Within GGA-PBEsol, MnNb [Pm-3m] is found to have a density of states within about 0.2 eV of the Fermi energy of 0.355 states/eV per atom, a ⟨vF⟩ of 6.052 10⁵ m/s, a G_Hill of 96.13 GPa, an E_VRH of 254.5 GPa, an elastic tensor component C11 of 459.8 GPa and an elastic tensor component C12 of 130.9 GPa.

Within HSE12s+SOC, Hf2CB [I41/amd] is found to have a density of states within about 0.2 eV of the Fermi energy of 0.295 states/eV per atom.

Nb2AlC [R-3m] (-1.5% biaxial strain in the (0001) plane) was studied in r2SCAN meta-GGA, where its density of states within about 0.2 eV of the Fermi energy equals 0.601 states/eV per atom, its ⟨vF⟩ equals 4.029 10⁵ m/s, its energy difference ΔE with respect to the unstrained lattice equals 6.692 meV/atom and its half-trace of the in-plane stress tensor (compression negative) equals -4.869 GPa.

Hf2TaVC4 [Cmmm] (on the lattice of Hf2TaNbC4) was studied in WC, where its density of states within about 0.2 eV of the Fermi energy equals 0.436 states/eV per atom.

Hf3ZrCN3 [Pm-3m] was studied in GGA-PBEsol, where its density of states within about 0.2 eV of the Fermi energy equals 0.275 states/eV per atom.

Within LDA (VWN), TiHf2CN2 [I4mm] is found to have a density of states within about 0.2 eV of the Fermi energy of 0.327 states/eV per atom.

GaAl2N2As [Cm] was studied in DFT-LDA, where its density of states within about 0.2 eV of the Fermi energy equals 0.060 states/eV per atom.

Within HSE06 hybrid DFT, FeCu4S4 [I-42m] (+1% uniaxial strain along [001]) is found to have a density of states within about 0.2 eV of the Fermi energy of 0.262 states/eV per atom, a degree of spin polarisation around EF of 92.38 %, a largest atomic spin magnetic moment of 3.603 μ_B, an energy difference ΔE with respect to the unstrained lattice of 0.333 meV/atom and a uniaxial stress (+ tensile, − compressive) of 0.589 GPa.